Simulation summary

| crystal | symmetry | functional | result |
|---|---|---|---|
| SrReCl6 | #148 | r2SCAN+rVV10 | ⟨q_Bader⟩(Sr) 1.66 e; ⟨q_Bader⟩(Re) 1.85 e; ⟨q_Bader⟩(Cl) -0.59 e |
| C6H4N2Se | #14 | r2SCAN+rVV10 shifted to the HSE06 gap | refractive index n along [010] at λ = 589 nm 1.66; principal refractive index at 589 nm (axis inclined 5° to c) 1.99; refractive index n for 589 nm light polarised nearly normal to the b–c plane 2.10 |
| Ca2Ru2Zn | #71 | r2SCAN | DOS at E_F 0.36 per eV per atom |
| Cu6AuZn2 | C2/m | r2SCAN | reflectivity (450 nm) 47 %; reflectivity (550 nm) 73 %; reflectivity (633 nm) 91 %; reflectivity (650 nm) 93 % |
| K2ZnGe2O6 | #20 | r2SCAN | electron occupation of the 4p subshell per germanium atom 1.0; DOS-weighted average of E − E_VBM over occupied Ge 4p states -3.84 eV; electron occupation of the 2p subshell per oxygen atom 5.1; DOS-weighted average of E − E_VBM over occupied O 2p states -2.10 eV |
| Na3PaV2Te6 | #12 | r2SCAN+rVV10 shifted to the HSE06 gap | long-wavelength limit of the optical refractive index n_∞ 2.73; high-frequency dielectric constant 7.47; refractive index n (λ = 589 nm) 3.40; double refraction at long wavelengths 0.331; double refraction for 589 nm light 0.828; energy at which direct absorption first reaches 1 per micrometre 1.99 eV |
| LiAlVF6 | #163 | r2SCAN+U | conduction-band effective mass 0.62 m₀ |
| CsCu4Cl7 | #31 | r2SCAN+U+rVV10 | E_form -1.01 eV/atom |
| Ag3Zn7Al2 | #10 | r2SCAN | main component V_zz of the EFG tensor at Al 1.25 ×10²¹ V/m²; Al-site field-gradient asymmetry parameter 0.43; magnitude of e²qQ/h at the Al site 4.42 MHz; highest Al NQR frequency 1.28 MHz |
| Ca2Pt3CuAs4 | #115 | r2SCAN | electron occupation of the 5d subshell per platinum atom 9.0; DOS-weighted average of E − E_F over occupied Pt 5d states -3.86 eV; electron occupation of the 3d subshell per copper atom 9.8; DOS-weighted average of E − E_F over occupied Cu 3d states -2.97 eV; electron occupation of the 4s subshell per arsenic atom 1.7; DOS-weighted average of E − E_F over occupied As 4s states -11.57 eV |
| Sc2VAl3 | R-3m | r2SCAN | absorption cross section per unit volume of a small sphere in water from 400 to 700 nm 15 μm²/μm³; absorption cross section per unit volume of a small sphere in water from 700 to 1350 nm 4.6 μm²/μm³ |
| Rb2TlNpCl6 | P21/c | r2SCAN+U | magnetic moment 0.40 Bohr magnetons per atom |
| C29H33BNO2P | #1 | r2SCAN + spin-orbit coupling | hole-band spin splitting 0.00 meV; conduction-band spin splitting Δ_c 0.00 meV |
| Sc5MgAu6 | #71 | r2SCAN | average volume of scandium atoms by Bader partitioning 10.8 Å³; average volume of magnesium atoms by Bader partitioning 6.4 Å³; average volume of gold atoms by Bader partitioning 28.2 Å³ |
| GdScGeH | #139 | r2SCAN | average volume per atom 17.9 Å^3/atom |
| C14H17FO4 | #2 | r2SCAN+rVV10 | minimum H–O interatomic distance 0.98 angstrom; minimum C–H interatomic distance 1.08 angstrom; minimum C–O interatomic distance 1.24 angstrom; minimum C–F interatomic distance 1.36 angstrom; d_NN(C–C) 1.38 angstrom |